Computed values

OH-terminated amorphous HfO2 (6.7 OH nm⁻²), Al atom (bonded to H and 2 C, and to O of the surface) of intact adsorbed AlHMe2, coverage = 0.84/nm2 | PBEsol ΔSCF on r2SCAN+rVV10 geometries (remark: not checked against measurements; one small patch, and a learned potential made the glass) | core-level Al 2p3/2 binding-energy shift (relative to Al bonded to H and 2 C in gaseous AlHMe2) -2.85 eV